Crystal, Theory, Remark, Enthalpy of reaction at 298 K [kJ mol⁻¹]
vapor-phase ligand metathesis of Rh(CH3)F5 with Al(CH3)3 giving Rh(CH3)2F4 and Al(CH3)2F, PBE0-D3(BJ)//ωB97X-D3(BJ), "not checked against measurements; a species has a lower, rearranged form; a species is a high-lying quartet, not what would really form", -359.2
abstraction reaction TaF5 + GeH3 → TaF4 + GeH3F in the gas phase, PW6B95-D3(BJ)//ωB97X-D3(BJ), the same calculation in ωB97M-V missed its lab check on transition metals' reaction enthalpies; strong spin-orbit coupling is left out, 44.0